First-principles data

Task: estimate the r2SCAN+U shifted to the HSE06 gap result for Mn2NiO4 (Imma).
Answer: refractive index n along [100] at λ = 589 nm 2.77, b-axis refractive index at 589 nm 3.54 and c-axis refractive index at 589 nm 3.11

Task: estimate the r2SCAN result for natrolite (Na2Al2Si3O10·2H2O).
Answer: d_NN(H–O) 0.97 Å, d_NN(Si–O) 1.61 Å, d_NN(Al–O) 1.74 Å and d_NN(Na–O) 2.36 Å

Task: estimate the r2SCAN result for Hg3Yb (P63/mmc).
Answer: closest Hg–Hg contact distance 3.15 Å and d_NN(Yb–Hg) 3.18 Å

Q: What does r2SCAN give for Cu3Ba2LiSb4 (P-4m2)?
A: The interband imaginary permittivity ε″ at 0.5 eV is 27, the interband imaginary permittivity ε″ at 0.75 eV is 17, the interband imaginary permittivity ε″ at 1 eV is 9.1, the interband imaginary permittivity ε″ at 1.25 eV is 5.3, the interband imaginary permittivity ε″ at 1.5 eV is 4.9 and the interband imaginary permittivity ε″ at 2 eV is 6.1.

Q: What does r2SCAN+rVV10 give for Ag2CeCs2Se4 (C2/m)?
A: The energy above hull (E_hull) is 0.0 meV/atom, the cohesive energy is 3.84 eV atom⁻¹ and the ρ is 5.82 g/cm³.

Q: What does r2SCAN give for PuBa2Li2O6 (R-3m)?
A: The spacing between the uppermost valence band and the next one of like spin is 0.95 eV.

Task: estimate the HSE06 result for In2YNa3O6 (C2/m).
Answer: calculated minimum direct band gap 4.26 eV and calculated energy gap including spin-orbit interaction 4.05 eV

Task: estimate the r2SCAN+U result for MoCoF6 (R-3).
Answer: spontaneous magnetization 0.11 T

Q: What does r2SCAN give for LaRh2Zn4 (P42/mnm)?
A: The mean Bader charge on lanthanum atoms is 1.53 e, the mean Bader charge on rhodium atoms is -1.02 e and the mean Bader charge on zinc atoms is 0.13 e.

Q: What does r2SCAN give for Y2PdPt2 (P4/mbm)?
A: The interband imaginary permittivity ε″ at 0.5 eV is 57, the interband imaginary permittivity ε″ at 0.75 eV is 50, the interband imaginary permittivity ε″ at 1 eV is 25, the interband imaginary permittivity ε″ at 1.25 eV is 19, the interband imaginary permittivity ε″ at 1.5 eV is 17 and the interband imaginary permittivity ε″ at 2 eV is 16.

Q: What does r2SCAN give for AgCu2Pd9 (P4/mmm)?
A: The EFG V_zz (Cu) is -0.15 ×10²¹ V/m², the copper electric field gradient (EFG) asymmetry parameter is 0.00, the absolute value of the nuclear quadrupole coupling constant of copper is 0.772 MHz, the highest nuclear quadrupole resonance frequency of copper is 0.386 MHz, the EFG V_zz (Ag) is 0.41 ×10²¹ V/m² and the silver electric field gradient (EFG) asymmetry parameter is 0.00.

Q: What does r2SCAN give for Ru2YGdSi4 (Pm)?
A: The resistivity × MFP, worst axis is 30.7 ×10⁻¹⁶ Ω m² and the spin polarisation of the current is 3 %.

Task: estimate the r2SCAN result for Al7Hf6 (R-3m).
Answer: colour parameter L* 81, colour parameter a* 0.00, CIE b* 4 and C* 4

Q: What does r2SCAN give for Ni2CoSb6 (P-31m)?
A: The density of states at the Fermi level is 0.28 per eV per atom.

Q: What does HSE06 give for BaCuAmO5B (P4bm)?
A: The calculated minimum direct band gap is 2.53 eV.

Task: estimate the r2SCAN+rVV10 result for Mg3HgSe4 (P-43m).
Answer: pressure coefficient of the band gap dE_g/dP 56.3 meV/GPa, calculated ∂E_g/∂(ln V) -2.88 eV, calculated slope of the minimum direct gap vs. ln(V/V_0) -2.88 eV and bulk modulus (K) 51.1 GPa

Task: estimate the r2SCAN+rVV10 result for 1T'-WTe2 (P21/m).
Answer: mean Bader charge on tungsten atoms 0.68 e and mean Bader charge on tellurium atoms -0.34 e

Task: estimate the HSE06 result for PaGaMnO5 (C2/c).
Answer: calculated minimum direct band gap 3.63 eV and calculated energy gap including spin-orbit interaction 3.38 eV

Q: What does r2SCAN+rVV10 give for CaSrAsI (R3m)?
A: The energy above hull (E_hull) is 6 meV/atom, the cohesive energy is 3.84 eV atom⁻¹, the ρ is 4.16 g/cm³ and the formation enthalpy with spin-orbit coupling is -1.667 eV atom⁻¹.

Q: What does r2SCAN+U+rVV10 shifted to the HSE06 gap give for MnSrBr4 (Cccm)?
A: The E_onset (direct absorption, α = 1/μm) is 5.10 eV, the calculated absorption edge offset above E_g is 0.49 eV, the E_onset (direct absorption, α = 10/μm) is 5.66 eV, the coefficient of direct absorption for 589 nm light is 0.00 per μm and the limiting efficiency of a 0.5-micrometre-thick solar cell based on the direct absorption spectrum is 0.0 %.

Q: What does r2SCAN give for Mg2SrBaF8 (I-4)?
A: The calculated minimum direct band gap is 7.54 eV.

Q: What does r2SCAN+rVV10 give for C10H12S3 (C2/m)?
A: The formation enthalpy is -0.06 eV atom⁻¹.

Q: What does r2SCAN+rVV10 give for AlBa3P3 (Pnma)?
A: The valence-band separation E_v1 − E_v2 is 0.00 eV.

Q: What does r2SCAN+U give for MnNaRb2F6 (I4/mmm)?
A: The B_0 is 47 GPa.